Within r2SCAN with HSE06 band edges, Y on Sr's site in SrSeO4 (P21/c) (in equilibrium with the phases into which the crystal would decompose) is found to have an E_f(q = +1, EF = E_VBM) of -2.38 eV, an E_f(q = 0, EF = E_VBM) of 2.09 eV and an E_f(q = -1, EF = E_VBM) of 6.24 eV.

Within HSE06, the (10-10) surface of La3NiAlS7 (P63, no. 173) (top layer half a plane of Ni, then S, from the bulk band edges) is found to have an electron affinity (EA) of 3.10 eV.

A chromium substitutional on tin in NASICON-type NaSn2(PO4)3 (R-3c, no. 167) was studied in r2SCAN with HSE06 band edges, where its 0–0 transition energy for electron capture starting from charge state 0 equals 3.22 eV, its Franck–Condon relaxation energy on electron trapping by the 0 charge state equals 0.90 eV, its mean phonon energy ħω for electron capture at q = 0 equals 118 meV, its Huang–Rhys factor (lower bound) for electron capture in the 0 charge state equals 7.6, its classical electron capture barrier ΔEb (initial charge 0) equals 1.50 eV and its PL band maximum ħω_max for radiative capture of a CBM electron in charge state 0 equals 2.32 eV.

Within r2SCAN+U, a disordered solid solution of LuNi0.75Rh0.25O3 (Pnma, no. 62) is found to have a formation enthalpy of -2.49 eV/atom.

Within r2SCAN+rVV10, the (1 0 0) surface of K3OCl (Pnma, no. 62) (top layer 2 K, then Cl, from the bulk band edges) (remark: The ionisation energy lies outside the usual range, so it may be wrong) is found to have an electron affinity (EA) of 0.04 eV.

Within r2SCAN+rVV10, a disordered solid solution of Sb2S1.5Se1.5 (Pnma, no. 62) is found to have a formation enthalpy of -0.30 eV/atom.

A chlorine substitutional on sulfur in hafnium trisulfide (P21/m, no. 11) (site 2e at 0.74 0.25 0.45, in the growth that favours it most) was studied in r2SCAN+rVV10 with HSE06 band edges (remark: further charges may be stable), where its E_f(q = +1, EF = E_VBM) equals -0.24 eV and its E_f(q = 0, EF = E_VBM) equals 1.63 eV.

Interstitial helium diffusion in zinc telluride (q=0) was studied in HSE06 (remark: this method missed its lab check), where its Em (3D) equals 0.57 eV.

Nb on Mo's site in MoO3 (P63/m) was studied in r2SCAN with HSE06 band edges, where its spectral width of the emission at T = 300 K (e⁻ capture, initial q = 0) equals 0.68 eV.

Within r2SCAN, the (103) surface of Ba4Bi3O10 (I4/mmm) (ending in BiO over O and BiO) is found to have a WF of 3.96 eV.

Within r2SCAN+rVV10, the (0 0 1) surface of Ba2Cd2Sb3 (C2/m, no. 12) (top layer Ba, then Sb, from the bulk band edges) is found to have an electron affinity (EA) of 2.92 eV.

Within r2SCAN+rVV10, tin monosulfide (Pnma, no. 62) is found to have a monolayer electron affinity of 3.08 eV, a single-layer thickness (outermost atoms, center to center) of 2.96 Å, a center-to-center distance between adjacent layers in the bulk of 5.59 Å and a shortest interlayer contact of 3.39 Å.

The (1 1 0) surface of Cu2Si (Immm, no. 71) (top layer Cu2Si, then Cu2Si) was studied in r2SCAN, where its scalar surface stress ½ Tr f (positive if tensile) equals 2.5 N/m.

Within r2SCAN+rVV10, zirconium phosphite (P-3m1, no. 164) is found to have an energy per unit area required to peel a layer from the bulk of 17.4 meV/Å^2, an exfoliation energy of 41 meV atom⁻¹, a monolayer ionization potential of 6.91 eV, a monolayer electron affinity of 1.94 eV and a single-layer thickness (outermost atoms, center to center) of 6.06 Å.

The arsenic self-interstitial in chalcopyrite magnesium silicon arsenide was studied in r2SCAN with HSE06 band edges, where its unpaired-spin count for q = +2 equals 1, its unpaired-spin count for q = +1 equals 0.00, its unpaired-spin count for q = 0 equals 1 and its unpaired-spin count for q = -1 equals 0.00.

Within r2SCAN with HSE06 band edges, V on Mg's site in Mg3N2 (Ia-3) (remark: further charges may be stable) is found to have an unpaired-spin count for q = +3 of 0.00, an unpaired-spin count for q = +2 of 1 and an unpaired-spin count for q = +1 of 2.

The (1 0 0) surface of Ba3Au4Ga4 (Immm, no. 71) (top layer Ba3Au4Ga4, then Ba3Au4Ga4) was studied in r2SCAN, where its WF equals 3.16 eV.

Within r2SCAN, the (11-20) surface of Pr3NbO4Cl6 (P63/m, no. 176) (top layer Cl (out of OCl), then Cl, Cl, Cl (out of PrCl), Pr (out of PrCl), Pr, O (out of OCl) and OCl, from the bulk band edges) (remark: 4f levels left out) is found to have an electron affinity (EA) of 5.15 eV.

Within r2SCAN+rVV10, the (0 1 1) surface of cesium copper tribromide (C2221, no. 20) (top layer Br, then Cu (out of CuBr), half a plane of Br, Br (out of CuBr) and Br) is found to have a displacement of surface bromine atoms away from the middle of the slab of 0.17 Å.

Within r2SCAN, the (0001) surface of ScMgPd2Ga2 (P-3m1) (ending in half a plane of Mg over PdGa) is found to have a displacement of surface magnesium atoms away from the middle of the slab of -0.23 Å.

Within HSE06, a pair made of a gallium substitutional on aluminum and a carbon substitutional on aluminum in sapphire (alumina) is found to have an ε(3+/2+) − Ev of 0.24 eV, an Ec − ε(3+/2+) of 7.86 eV, an ε(2+/+) − Ev of 0.65 eV and an Ec − ε(2+/+) of 7.45 eV.

A phosphorus substitutional on arsenic in monoclinic cobalt diarsenide (site 4e at 0.16 0.13 0.83, in the growth that favours it most) was studied in r2SCAN with HSE06 band edges, where its formation energy with the Fermi level at midgap equals 0.31 eV.

N on O's site next to interstitial H in cubic Y2O3 (Ia-3) was studied in HSE06, where its net spin moment at charge +4 equals 2 μB, its net spin moment at charge +3 equals 1 μB, its net spin moment at charge 0 equals 0 μB and its net spin moment at charge -2 equals 0 μB.

An oxygen vacancy in lanthanum oxyselenide (P-3m1, no. 164) was studied in HSE06 (remark: further charges may be stable), where its ε(2+/+) − Ev equals 1.67 eV, its Ec − ε(2+/+) equals 1.71 eV, its ε(+/0) − Ev equals 2.67 eV and its Ec − ε(+/0) equals 0.71 eV.